| Formula | System | Theory | Remark | E_ads − E_ads(clean surface), positive if weaker [eV] |
|---|---|---|---|---|
| CH2 adsorbed on the (0001) surface of ruthenium precovered with 1.3 cod per nm² | 1.59 nm² cell, cod: 1,5-cyclooctadiene | RPBE//rev-vdW-DF2 | the same calculation in rev-vdW-DF2 missed its lab check on clean surfaces; the clean surface's cell may differ in width | 0.06 |